DFT results

Within LAK on r2SCAN geometries, a Zn atom (bonded to 4 O; 2.76 Å from the defect) at an O vacancy (charge +2; the missing O was bonded to 1 In, 1 Ga and 1 Zn; nearest metals In at 2.2 Å, Ga at 2.4 Å, Zn at 2.7 Å, Zn at 2.8 Å and In at 3.2 Å) in glassy InGaZnO4 (remark: such values missed their lab check; a learned potential made the glass) is found to have a zinc-67 quadrupolar coupling C_Q of 19.6 MHz.